Ni2Bi3 in R-3c by the RPA on the rivals' mixture (on r²SCAN's orbitals) => energy above the mixture of competing phases (RPA) -20 meV/atom
LaPt2B2C in I4/mmm by the RPA on the rivals' mixture (on r²SCAN's orbitals) => energy above the mixture of competing phases (RPA) 25 meV/atom